First-principles data

bare Ru(0001), HfCl4 adsorbed on a full inhibitor layer of hexafluoroacetylacetone (enol) (bound by Hhfac → C5HO2F6* + ½ H2; 2.5 per nm²), less one molecule per cell,, 1.57 nm² cell, gas at 10 Pa by transition-state theory on r2SCAN+rVV10 (remark: not checked against measurements; with estimated vibrations) -> log10 of the equilibrium site occupancy (fraction of sites) by the intact molecule at 250 °C, neglecting reactions 0.0
amorphous Si3N4, surface groups: 4.3 NH2/nm² + 4.3 NH/nm², Mo(CO)6 adsorbed on a full inhibitor layer of acetic acid (bound by AcOH + NH2* → C2H3O2* + NH3; 4.3 per nm²), surface cell area 1.16 nm², p = 10 Pa by transition-state theory on ωB97M-V//r2SCAN+rVV10 (remark: not checked against measurements; one patch of a glass that a learned potential made; the slab has a lower form; with estimated vibrations) -> log10 of the equilibrium site occupancy (fraction of sites) by the intact molecule at 250 °C, neglecting reactions -6.8
a-SiO2 with a surface OH coverage of 4.1 per nm², HfCl4 adsorbed on a full inhibitor layer of (3-aminopropyl)triethoxysilane (bound by APTES + H* → SiC7H18NO2* + C2H6O; 1.4 per nm²), less one molecule per cell,, surface cell area 1.45 nm², p = 10 Pa by transition-state theory on rev-vdW-DF2//r2SCAN+rVV10 (remark: not checked against measurements; one patch of a glass that a learned potential made; the slab has a lower form; with estimated vibrations) -> log10 of the equilibrium site occupancy (fraction of sites) by the intact molecule at 250 °C, neglecting reactions -0.1
clean (110) facet of W, tetrakis(dimethylamido)hafnium adsorbed on a full inhibitor layer of hexanethiol (bound by HexSH → C6H13S* + ½ H2; 6.1 per nm²), surface cell area 1.48 nm², p = 10 Pa by transition-state theory on rev-vdW-DF2//r2SCAN+rVV10 (remark: not checked against measurements; with estimated vibrations) -> log10 of the equilibrium site occupancy (fraction of sites) by the intact molecule at 250 °C, neglecting reactions -12.9
a-HfO2 with a surface OH coverage of 6.7 per nm², MoO2Cl2 adsorbed, surface cell area 1.19 nm², p = 10 Pa by transition-state theory on rev-vdW-DF2//r2SCAN+rVV10 (remark: not checked against measurements; one patch of a glass that a learned potential made) -> log10 of the equilibrium site occupancy (fraction of sites) by the intact molecule at 250 °C, neglecting reactions -0.7
bare TiN(100), bis(cyclopentadienyl)ruthenium adsorbed on a full inhibitor layer of aniline (bound by aniline → C6H6N* + ½ H2; 4.5 per nm²), 1.78 nm² cell, gas at 10 Pa by transition-state theory on rev-vdW-DF2//r2SCAN+rVV10 (remark: not checked against measurements; its electronic state is in doubt; with estimated vibrations) -> log10 of the equilibrium site occupancy (fraction of sites) by the intact molecule at 250 °C, neglecting reactions -8.6
amorphous Al2O3 with 7.2 OH per nm², H2 adsorbed on a full inhibitor layer of acetylacetone (enol) (bound by Hacac + OH* → C5H7O2* + H2O; 3.6 per nm²), 1.11 nm² cell, gas at 10 Pa by transition-state theory on r2SCAN+rVV10 (remark: this method missed its lab check on layers' densities and losses; one patch of a glass that a learned potential made; the slab has a lower form) -> log10 of the equilibrium site occupancy (fraction of sites) by the intact molecule at 250 °C, neglecting reactions -8.0
clean (110) facet of Mo, Mo(CO)6 adsorbed on a full inhibitor layer of trimethylamine (bound by NMe3 → C3H8N* + ½ H2; 3.3 per nm²), less one molecule per cell,, surface cell area 1.54 nm², p = 10 Pa by transition-state theory on rev-vdW-DF2//r2SCAN+rVV10 (remark: not checked against measurements; with estimated vibrations) -> log10 of the equilibrium site occupancy (fraction of sites) by the intact molecule at 250 °C, neglecting reactions -10.1